First-principles data

r²SCAN+rVV10 gives a (101) slab of KSb (P21/c) a surface formation energy of 0.27 J m⁻².